First-principles data

Q: What does r2SCAN-D4//ωB97X-D3(BJ) (ωB97X-V for some structures) give for the gas-phase reaction MoOF4 + Si(NH2)4 → Mo(OSi(NH2)3)(NH2)F4 (second reactant: a molecular model of an amino group; surface modeled: silicon nitride) (remark: not checked against measurements; part of the path wasn't followed, so the barrier may be higher)?
A: The enthalpy of activation at 298 K (singlet pathway, from separated reactants) is 47.5 kJ/mol.

Q: What does r2SCAN+rVV10 give for the reaction MoF6 → MoF5* + F* at a full inhibitor layer of acetylacetone (enol) (bound by Hacac → C5H7O2* + ½ H2; 3.4 per nm²), less one molecule per cell, on bare TiN(100) (1.78 nm² cell) (remark: its electronic state is in doubt; other bonds change too)?
A: The Bader charge of the reacting Ti atom at the transition state is 2.05 e, the Bader charge of the reacting Mo atom at the transition state is 2.50 e and the Bader charge of the reacting F atom at the transition state is -0.74 e.